a-SiO2 slab with 4.1 surface OH per nm², reaction O-H* + Ru(PhEt)(Et-chd) → O-Ru(PhEt)(Et-chd·H)* (Ru(PhEt)(Et-chd) = (1-ethyl-1,4-cyclohexadiene)(ethylbenzene)ruthenium) at a full inhibitor layer of (dimethylamino)trimethylsilane (bound by SiMe3(NMe2) + H* → SiC3H9* + C2H7N; 2.8 per nm²), surface cell area 1.45 nm², p = 10 Pa by transition-state theory on rev-vdW-DF2//r2SCAN+rVV10 (remark: not checked against measurements; a higher saddle may lie on the way; a spectator ligand has slipped on or left its metal; an unconfirmed saddle; crowded by its periodic images; one patch of a glass that a learned potential made; the product can fall back, so it assumes a further step that takes 1 s; the slab has a lower form; with estimated vibrations) => common logarithm of the net per-site reaction rate in s⁻¹ at 150 °C, competition from other reactions ignored -47.0, common logarithm of the net per-site reaction rate in s⁻¹ at 250 °C, competition from other reactions ignored -41.2, common logarithm of the net per-site reaction rate in s⁻¹ at 350 °C, competition from other reactions ignored -37.2